Computed values

DFT (r2SCAN) run on Na5Ca7Co4N12 in Pm finished: formation enthalpy = -0.53 eV atom⁻¹
r2SCAN+rVV10 run on CaF₂ (calcium fluoride) in P-62m finished: theoretical density = 3.61 g/cm^3, decomposition energy (negative if stable) = 33 meV per atom, atomization energy per atom = 5.59 eV atom⁻¹ [experimental value: CaF2 (Fm-3m): density = 3.18 g/cm³ (natural), cohesive energy = 1549 kJ/mol (atomization energy of the solid, per formula unit)]
a search for surface states (r2SCAN) run on BeGeN₂ in Pna2₁ (remark: may differ on a face or cut of like energy) finished: computed portion of the bandgap spanned by surface states = 1.11 eV, computed band gap narrowing due to occupied surface states = 0.15 eV, computed extension of empty surface states into the gap from the conduction band edge = 0.95 eV
hybrid DFT (HSE06) run on In4As3P in P-43m finished: computed smallest direct band-gap energy Eg,dir = 0.65 eV
r2SCAN+rVV10 run on Bi₄GeS₇(10-14) in P-3m1 finished: surface energy γ = 0.43 J/m²
DFT (r2SCAN) run on α-bismuth tetratitanate, neutral V_O defect finished: change in total cell magnetization due to one vacancy = 0.00 μB
hybrid DFT (HSE06) run on MgZnGaS₃Cl in P2₁/m finished: net spin moment = 0.00 μB per atom
r2SCAN+rVV10 run on CsK₂Sc₉Te₁₂ in P-3m1 finished: theoretical density = 5.08 g/cm^3, decomposition energy (negative if stable) = -1 meV per atom, atomization energy per atom = 4.37 eV atom⁻¹, density of states at the Fermi level = 0.35 per eV per atom